Within PET-OMat-S+D3(BJ) (machine-learned potential), InN<sub>3</sub>ScY (space group Cmmm, No. 65) is found to have a bulk elastic modulus of 168 GPa.

Within r²SCAN, AlB2-type vanadium diboride (space group P6/mmm, No. 191) is found to have a bulk elastic modulus of 297 GPa. Experiment gives VB2 (P6/mmm) a bulk modulus of 322 GPa.

Within PBE, vacancy-ordered double perovskite cesium hexachlorotungstate(IV) (space group Fm-3m, No. 225) is found to have a bulk elastic modulus of 16 GPa.

Within PET-MAD-S 1.6 (machine-learned potential), cubic barium metatitanate is found to have a bulk elastic modulus of 169 GPa. Experiment gives it a bulk modulus of 200 GPa (cubic perovskite).

Ga<sub>6</sub>InSb<sub>7</sub> (space group R3m, No. 160) was studied in PET-MAD-S 1.6 (machine-learned potential), where its bulk elastic modulus equals 47 GPa.

AgCs<sub>2</sub>F<sub>6</sub>Ga (space group Fm-3m, No. 225) was studied in PET-OMAD-S (machine-learned potential), where its bulk elastic modulus equals 49 GPa.

Cd<sub>3</sub>S<sub>2</sub>Se (space group I-4m2, No. 119) was studied in PET-MAD-S 1.6 (machine-learned potential), where its bulk elastic modulus equals 56 GPa.

Y2Sc3N5 (space group C2/m) was studied in MACE-MPA-0 (machine-learned potential), where its bulk elastic modulus equals 190 GPa.

Within PET-MAD-S 1.6 (machine-learned potential), ScV2N2Cl (space group P-6m2) is found to have a bulk elastic modulus of 152 GPa.

Within PET-OMat-S (machine-learned potential), Ga<sub>4</sub>SrTi (space group P6/mmm, No. 191) is found to have a bulk elastic modulus of 57 GPa.

Within PET-OMat-S (machine-learned potential), Al<sub>2</sub>As<sub>4</sub>BiGa<sub>3</sub> (space group R3m, No. 160) is found to have a bulk elastic modulus of 55 GPa.

Co<sub>2</sub>GaMn (space group Fm-3m, No. 225) (at the lattice parameters of MnCo<sub>2</sub>Sb) was studied in r²SCAN (remark: doubtful), where its bulk elastic modulus equals 51 GPa.

Within r²SCAN, Au (space group Fm-3m) is found to have a bulk elastic modulus of 155 GPa. As measured, Au (Fm-3m) has a bulk modulus of 171 GPa (fcc, 298 K, from elastic constants).

Within SevenNet-l3i5 (machine-learned potential), O<sub>4</sub>SbSc (space group I-4, No. 82) is found to have a bulk elastic modulus of 19 GPa.

Within PBEsol, Ru4GeSi3 (space group R3) is found to have a bulk elastic modulus of 221 GPa.

AgAu<sub>3</sub>O<sub>2</sub> (space group R-3m, No. 166) was studied in r²SCAN+rVV10, where its bulk elastic modulus equals 86 GPa.

ordered Sn<sub>0.1</sub>Si<sub>0.4</sub>Ge<sub>0.5</sub> (space group R3m, No. 160) was studied in PET-OMat-S (machine-learned potential), where its bulk elastic modulus equals 64 GPa.

B8 beryllium selenide was studied in PBEsol+D3, where its bulk elastic modulus equals 96 GPa. Measurements on BeSe (F-43m) find a bulk modulus of 92.2 GPa.

Within PET-OMAD-S (machine-learned potential), ScTi<sub>6</sub>V (space group P-6m2, No. 187) is found to have a bulk elastic modulus of 104 GPa.

B2 AuTi was studied in EAM (force field), where its bulk elastic modulus equals 132 GPa.

Within PBEsol, PdSb<sub>3</sub> (space group Im-3, No. 204) is found to have a bulk elastic modulus of 80 GPa.

C<sub>2</sub>FeMnO<sub>6</sub> (space group R-3, No. 148) was studied in MACE-MPA-0 (machine-learned potential), where its bulk elastic modulus equals 101 GPa.

Within PET-OMat-S (machine-learned potential), CTaV (space group P3m1, No. 156) is found to have a bulk elastic modulus of 221 GPa.

Within PET-MAD-S 1.6 (machine-learned potential), HfN<sub>3</sub>TiV (space group P-3m1, No. 164) (P-3m1-type order, 33% pairs of dissimilar atoms) is found to have a bulk elastic modulus of 256 GPa.

Within r²SCAN, BaBe<sub>3</sub>O<sub>4</sub> (space group P-62c, No. 190) is found to have a bulk elastic modulus of 144 GPa.

PdCuAl4 (space group P4/mmm) was studied in PET-OMat-S (machine-learned potential), where its bulk elastic modulus equals 99 GPa.

indium mononitride (space group F-43m, No. 216) was studied in LDA, where its bulk elastic modulus equals 137 GPa. Measurements on InN (wurtzite, P63mc) find a bulk modulus of 144 GPa (X-ray diffraction).

antifluorite dimagnesium germanide (at the lattice parameters of Mg<sub>2</sub>Si) was studied in PET-OMAD-S (machine-learned potential), where its bulk elastic modulus equals 53 GPa. Measurements on unstrained Mg2Ge (Fm-3m) find a bulk modulus of 54.6 GPa (Voigt average from measured stiffnesses).

Li2TaNbO6 (space group P4/m) was studied in PBE, where its bulk elastic modulus equals 147 GPa.

Within SevenNet-0 (machine-learned potential), Hg2MgSTe2 (space group Imm2) is found to have a bulk elastic modulus of 36 GPa.

ordered InSe<sub>0.5</sub>S<sub>0.5</sub> (space group R3m, No. 160) was studied in PBE+D3(BJ), where its bulk elastic modulus equals 29 GPa.

Within SevenNet-0 (machine-learned potential), HfN<sub>3</sub>Zr<sub>2</sub> (space group I4/mmm, No. 139) is found to have a bulk elastic modulus of 267 GPa.